DFT results

Ga3Ir2Sr3 (Cmcm, no. 63) / DFT (r2SCAN) / wavelength (dip in reflectance) 650 nm / reflectance (dip in reflectance) 47 %
selenium (Cc, no. 9) / r²SCAN+rVV10 / mean Bader basin volume (Se) 32.0 Å³